Computed values

- wurtzite AlN [P63mc], (10-10) surface, 10.7 Å film: DFT (LDA) conduction band minimum below the vacuum level 3.2 eV; vs experimental value: AlN (P63mc): electron affinity 1.9 eV
- rock-salt silver chloride(001) surface [Fm-3m, No. 225], 5.6 Å thick: DFT-PBE conduction band minimum below the vacuum level 4.4 eV; vs experimental value: AgCl (Fm-3m): electron affinity 3 eV
- Ga2TeSe [R3m], sheet, 1 layer: r²SCAN+D4 (remark: doubtful) conduction band minimum below the vacuum level 3.6 eV
- GaInS2, neutral vacancy on the indium sublattice in a sheet, supercell of 36 atoms: DFT-PBEsol (remark: doubtful) conduction band minimum below the vacuum level 6.2 eV
- CdMgSSe(11-20) surface [R3m, No. 160], 4.2 Å thick: DFT-PBE conduction band minimum below the vacuum level 3.6 eV
- SSe3W2 [Cm, No. 8], free-standing 2D crystal, 2L: optB88-vdW (remark: doubtful) conduction band minimum below the vacuum level 3.7 eV
- aluminum tantalate (AlTaO4) [C2/m, No. 12], (110) face, 7.2 Å thick: LAK conduction band minimum below the vacuum level 3.0 eV
- NbO5V(100) surface [Pmn2_1, No. 31], 9.3 Å thick: LAK conduction band minimum below the vacuum level 5.0 eV
- BiSbS3 [R3m], sheet, 2 layers: r²SCAN+rVV10 (remark: doubtful) conduction band minimum below the vacuum level 5.1 eV
- wurtzite indium phosphide(10-10) surface, 10.7 Å thick: DFT-PBE conduction band minimum below the vacuum level 3.7 eV; vs experimental value: InP (F-43m): electron affinity 4.38 eV (p-type)
- ε-gallium telluride, free-standing 2D crystal, 3L: PBEsol+D3 conduction band minimum below the vacuum level 4.0 eV
- hexagonal diamond silicon(0001) surface, H-terminated 9.5 Å slab: PW91 conduction band minimum below the vacuum level 3.8 eV
- tetragonal thallium indium ditelluride(100) surface, 12.6 Å thick: HSE06@PBE conduction band minimum below the vacuum level 4.4 eV
- B4NP3, free-standing 2D crystal: DFT-PBE conduction band minimum below the vacuum level 3.7 eV
- O4SiSn(010) surface [Cmmm, No. 65], 9.7 Å thick: DFT-PBE conduction band minimum below the vacuum level 5.6 eV
- W2S3Se [Cm], sheet, 1 layer: rev-vdW-DF2 (remark: doubtful) conduction band minimum below the vacuum level 3.8 eV